Calculations on the Ag_Ge defect (site 3 of 3) in triclinic CaGe2O5 [P-1] (1 in 8) with hybrid DFT (HSE06) yield a computed maximum bandgap in the neighbourhood of the Fermi energy of 1.939 eV, a computed ε(lowest unoccupied) − ε(highest occupied) of 1.939 eV, a total spin moment ms of the cell of 1 μ_B and a max. atomic spin moment ms of 0.722 μ_B.

Calculations on LiMnCl3 [R-3] with DFT (LDA) (remark: doubtful) yield a me* of 2.83 m_e.